First-principles data

PBEsol+DMFT gives D019 Ti3In (space group P63/mmc) a maximum long-time d-shell magnetic moment in the paramagnetic phase of 0.238 μB, a largest unscreened (instantaneous) d-shell local moment of 1.693 μB and a quasiparticle mass enhancement of 1.301.
DFT-PBEsol gives GaAl3P2Bi2 (space group R3m) a polycrystalline shear modulus in the Voigt-Reuss-Hill approximation of 26.30 GPa, an E_Hill of 68.07 GPa, a single-crystal elastic constant C11 of 90.66 GPa, a single-crystal elastic constant C12 of 39.76 GPa, a single-crystal elastic constant C13 of 30.51 GPa and a single-crystal elastic constant C33 of 113.2 GPa.